Simulation summary

monoclinic Cd1 Pb1 Te2 [C2/m, no. 12], with the lattice vectors of PbZnTe2; DFT-HSE06; theoretical energy gap 0.67 eV
tetragonal Co2 Fe1 N1 Pt1 [P4/mmm, no. 123], 6 GPa; DFT-HSE06; net spin moment 1.40 μB/atom
hexagonal As1 K1 Na1 Rb1 [P63mc, no. 186]; DFT-PBEsol; atomic volume 33.5 A^3/atom
orthorhombic sulfur dioxide [Aea2, no. 41], 1 GPa; HSE06+D3; theoretical lowest direct band-gap energy E_dir 5.080 eV; hole eff. mass (directional harmonic avg.) 1.757 m0
CdInAsTe [R3m]; SevenNet-0+D3(BJ) (machine-learned potential); E_form -0.23 eV per atom
Fe2Co7Pd3 [Cm]; DFT-PBEsol; theoretical density 9.929 g/cm3; average nearest-neighbor distance 2.441 Å; a 13.21 Å; unit-cell parameter b 2.586 Å; lattice parameter c 8.261 Å; ∠(a, c) of the conventional cell 90.08 °
CsKI2O6 [Pm], +0.75% biaxial strain in the (001) plane; MACE-MPA-0+D3(BJ) (machine-learned potential); total energy per atom referenced to zero strain 0.401 meV/atom; ⟨σ∥⟩ (tension positive) 0.435 GPa
orthorhombic As2 Fe1 Pd1 Sr1 [F222, no. 22], +0.8% [001] uniaxial strain; DFT (LDA); density of states within about 0.4 eV of the Fermi energy 0.622 states/eV per atom; maximum local spin moment 2.079 μB
tetragonal N6 Sr3 W2 [I4/mmm, no. 139]; DFT-PBEsol; atomic volume 14.7 A^3/atom
orthorhombic Mo1 O5 Ta1 [Pmma, no. 51]; DFT-PBEsol; E_form -2.34 eV per atom
tetragonal P2 Ta1 Ti3 [I4mm, no. 107]; DFT-HSE06; E_form -1.07 eV per atom
monoclinic Ga1 K3 P2 [C2/c, no. 15]; DFT-HSE06; atomic volume 37.5 A^3/atom